At the hybrid DFT (HSE06) level, Sb replacing Si in α-quartz SiO₂ (charge 0, spin 1/2, about C1 symmetry, nucleus: O with 1 Si at 1.62 Å and 1 Sb at 1.90 Å, 1.9 Å from the atom with the most spin) shows a net p spin on the atom (in its PAW sphere) of 0.033 electrons.
At the LAK on r2SCAN geometries level, a Zn atom (bonded to 4 O; 4.00 Å from the defect) at interstitial H (charge -1; as a hydroxyl; nearest metals Zn at 2.5 Å, Zn at 2.5 Å, Zn at 3.2 Å, Ga at 3.6 Å and In at 3.6 Å) in underdense amorphous InGaZnO₄ of density 4.75 g/cm³ (remark: such values missed their lab check; a learned potential made the glass; metals trap two of the electrons, and in HSE06 such forms are almost never as stable as charge +1) shows a quadrupole coupling C_Q of ⁶⁷Zn of 26.0 MHz.
At the transition-state theory on optB88-vdW//r2SCAN+rVV10 level, the reaction O-H* + Hf(MeCp)2Me(OMe) → O-Hf(MeCp)2Me* + MeOH (Hf(MeCp)2Me(OMe) = methoxo(methyl)bis(methylcyclopentadienyl)hafnium) at a full inhibitor layer of bis(dimethylamino)dimethylsilane (bound by SiMe2(NMe2)2 + H* → SiC4H12N* + C2H7N; 1.7 per nm²), less one molecule per cell, on a-HfO₂ with a surface OH coverage of 6.7 per nm² (surface cell area 1.19 nm², p = 10 Pa) (remark: not checked against measurements; a spectator ligand has slipped on or left its metal; one patch of a glass that a learned potential made; with estimated vibrations) shows a log10 of the reverse rate constant in s⁻¹ (250 °C) of 9.9.